Crystal, Space group, Case, Theory, Result
wolframite-type ScTaO₄, -, Cr-on-Sc substitution, "the study of a defect (r2SCAN, against HSE06's band edges)", "defect's formation energy in mid-gap, under the growth that favours it 0.09 eV; defect's formation energy in mid-gap on its cheapest site, under the growth that favours it 0.09 eV"
Al₂CO, R3̄m, F at an interstitial site, "the study of a defect (r2SCAN, against HSE06's band edges)", "defect's formation energy in mid-gap, under the growth that favours it 2.65 eV; interstitial's formation energy in mid-gap, from its element -2.39 eV"